DFT results

formula; symmetry; system; method; remark; result
molybdenum monophosphide (MoP); P6̄m2; free-standing 0.48 nm thick (0001) film, 3 atomic layers, both faces Mo-terminated, 300 K, current along [11-20]; PBEsol + non-self-consistent spin-orbit coupling on rescaled r2SCAN geometries; not checked against measurements; "ballistic conductance per width (Fermi level shifted by -0.2 eV) 8.58 G₀/nm; ballistic conductance per width (Fermi level shifted by -0.1 eV) 7.73 G₀/nm; ballistic conductance per width (Fermi level shifted by +0.1 eV) 7.96 G₀/nm; ballistic conductance per width (Fermi level shifted by +0.2 eV) 8.43 G₀/nm"
RuAl; Pm-3m; free-standing 1.12 nm thick (111) film, 13 atomic layers, both faces Al-terminated, with 6.5 N atoms/nm² adsorbed in an ordered layer on the top face, 300 K, current along [10-1]; r2SCAN meta-GGA; "not checked against measurements; the adsorbed layer is unstable against desorbing as molecules"; "ballistic conductance per width (Fermi level shifted by -0.2 eV) 10.4 G₀/nm; ballistic conductance per width (Fermi level shifted by -0.1 eV) 9.22 G₀/nm; ballistic conductance per width (Fermi level shifted by +0.1 eV) 7.94 G₀/nm; ballistic conductance per width (Fermi level shifted by +0.2 eV) 6.26 G₀/nm"
moly disilicide (MoSi₂); I4/mmm; free-standing 1.95 nm thick (001) film, 15 atomic layers, both faces Si-terminated and cut 1.29 Å above the next Mo layer, 300 K, current along [110]; PBEsol on rescaled r2SCAN geometries; not checked against measurements; "ballistic conductance per width 5.61 G₀/nm; ballistic conductance per cross-sectional area 0.223 ×10¹⁵ S/m²; ratio to the bulk's ballistic conductance per area 1.83; ratio to the bulk's conductivity (at the same constant relaxation time) 1.58"
cobalt monoaluminide (CoAl); Pm3̄m; free-standing 0.73 nm thick (111) film, 9 atomic layers, both faces Al-terminated, 300 K, current along [1-21]; r2SCAN on rescaled PBEsol geometries; not checked against measurements; "ballistic conductance per width 6.92 G₀/nm; ballistic conductance per cross-sectional area 0.731 ×10¹⁵ S/m²; ratio to the bulk's ballistic conductance per area 1.89; ratio to the bulk's conductivity (at the same constant relaxation time) 1.50"
elemental rhodium (Rh); Fm3̄m; free-standing 1.1 nm thick (111) film, 5 atomic layers, with 8 H atoms/nm² adsorbed in an ordered layer on the top face, 300 K, current along [10-1]; r2SCAN meta-GGA; "not checked against measurements; magnetic here, unlike the bulk, perhaps spuriously; functionals differ widely on its moments"; "ballistic conductance per width (Fermi level shifted by -0.2 eV) 24.3 G₀/nm; ballistic conductance per width (Fermi level shifted by -0.1 eV) 23.7 G₀/nm; ballistic conductance per width (Fermi level shifted by +0.1 eV) 23.2 G₀/nm; ballistic conductance per width (Fermi level shifted by +0.2 eV) 22.7 G₀/nm"
cobalt metal (Co); P6₃/mmc; free-standing 1.39 nm thick (0001) film, 7 atomic layers, 300 K, current along [1-100]; RPBE on rescaled PBEsol geometries; not checked against measurements; "ballistic conductance per width 20.1 G₀/nm; ballistic conductance per cross-sectional area 1.10 ×10¹⁵ S/m²; ratio to the bulk's ballistic conductance per area 1.06; ratio to the bulk's conductivity (at the same constant relaxation time) 1.09; share of the ballistic conductance in the majority spin channel 43 %"
wolfram (W); Im3̄m; free-standing 1.75 nm thick (100) film, 11 atomic layers, 300 K, current along [001]; PBEsol on rescaled r2SCAN geometries; not checked against measurements; "ballistic conductance per width 16.7 G₀/nm; ballistic conductance per cross-sectional area 0.747 ×10¹⁵ S/m²; ratio to the bulk's ballistic conductance per area 0.755; ratio to the bulk's conductivity (at the same constant relaxation time) 0.390"
scandium trialuminide (Al₃Sc); Pm3̄m; free-standing 0.72 nm thick (110) film, 5 atomic layers, both faces Al-terminated, with 4.2 N atoms/nm² adsorbed in an ordered layer on the top face, 300 K, current along [001]; r2SCAN meta-GGA; not checked against measurements; "ballistic conductance per width 4.32 G₀/nm; ballistic conductance per cross-sectional area 0.464 ×10¹⁵ S/m²; ratio to the bulk's ballistic conductance per area 0.798; ratio to the bulk's conductivity (at the same constant relaxation time) 0.435; ratio to the clean film's ballistic conductance (along the same crystal direction) 0.586"